First-principles data

At the r²SCAN level, an O atom (neighbours Zn at 1.93 Å (which has 4 O), Zn at 1.97 Å (4 O), In at 2.15 Å (5 O), In at 2.24 Å (6 O)) in amorphous In-Zn-O with In:Zn = 1:3 (quenched sample no. 6, free of defects) (remark: not checked against measurements; a learned potential made the glass) shows an initial-state O 1s binding-energy shift (relative to its element's mean in the defect-free film) of 0.53 eV. At the binary-encounter-Bethe (BEB) theory on G0W0 levels//ωB97X-D3(BJ) level, gaseous Et2O (name: diethyl ether) (remark: this method missed its lab check) shows a peak total electron-impact ionization cross section of 13.6 Å². At the r²SCAN level, W on the Al sublattice at the Σ9 (221)[1-10] symmetric tilt GB of CsCl-ordered NiAl (on the most open Al site of the GB, 1 solute/0.74 nm²) (remark: not checked against measurements) shows a segregation energy from a substitutional site in bulk NiAl (negative if bound) of -0.28 eV. According to HSE06 on r2SCAN+rVV10 geometries, zinc blende Zn$_{0.67}$Mg$_{0.33}$O:Se with Se on 4.17% of anion sites (no applied stress, one SQS realization with cell contents Zn$_{32}$Mg$_{16}$O$_{46}$Se$_2$) (remark: this method missed its lab check) has a calculated band gap (counting any defect levels) of 2.7 eV. At the HSE06 on r2SCAN geometries level, the recoil ejection of H from the surface of a-Si$_2$N$_2$O (NH$_2$: 1.7 nm⁻², OH: 3.4 nm⁻², NH: 3.4 nm⁻²) (momentum imparted along the outward normal to the topmost atom, H, held to the surface by 1 H-N bond, 1.18 nm² surface cell at 0 K) (remark: not checked against measurements; a learned potential made the glass) shows a frozen-atom removal energy (to take neutral H far away with every atom frozen) of 5.11 eV. At the r²SCAN level, an O vacancy with added NH near the interface of amorphous Al2O3 on amorphous InGaZnO4 (0.6 Å into the amorphous Al2O3 from interface 1) (remark: one site in one model; a lower structure may be missing; the passivant doesn't stay bonded at the defect; its depth differs with its charge; not checked against measurements) shows a binding energy (positive if bound) relative to a free NH radical (Fermi level at mid-gap of amorphous InGaZnO4) of 1.70 eV and a binding energy (positive if bound) relative to a free NH radical (Fermi level at the CBM of amorphous InGaZnO4) of 3.21 eV. According to HSE06 on r2SCAN+rVV10 geometries, charge-compensated Lu-doped tetragonal HfO$_2$ (P42/nmc) with Lu on 6.25% of cation sites and vacancies on 1.56% of O sites (in-plane lattice fixed to the polar phase's (111) plane at 0% biaxial strain, most stable orientation of this phase, one Hf$_{30}$Lu$_2$O$_{63}$ special quasirandom structure) (remark: the same calculation in r2SCAN+rVV10 missed its lab check) has an energy relative to the polar Pca21 film of 43.6 meV per formula unit. According to DD-RSH-CAM, Y-site Cd (CdY) in rhombohedral yttrium oxide fluoride (space group R-3m) (remark: this charge state isn't settled) has a distance from the Cd atom to its nearest neighbour, F (charge +3) of 2.16 Å, a displacement of the Cd atom from the lattice site (charge +3) of 0.72 Å, a distance from the Cd atom to its nearest neighbour, F (charge +2) of 2.20 Å and a displacement of the Cd atom from the lattice site (charge +2) of 0.54 Å.